Mn8Co (space group I4/mmm) by DFT-PBEsol (remark: not the ground state; doubtful) => formation energy per atom 0.0 eV atom⁻¹
YSc<sub>2</sub>PtGa<sub>3</sub>Ge<sub>2</sub> (space group Amm2) by DFT-r2SCAN => mean atomic volume 18 Å3/atom
Sr<sub>3</sub>AuIn<sub>3</sub>Ge<sub>2</sub> (space group P-62m), (10-10) surface, 13.0 Å thick by DFT-PBEsol => surface energy σ 0.8 J m⁻²
Zr<sub>2</sub>NbAg, thin film exposing the (110) face, roughly 7 angstroms thick by rMS-RPBEl => electronic DOS in a window of about ±0.2 eV centered on the Fermi energy 1.361 states/eV per atom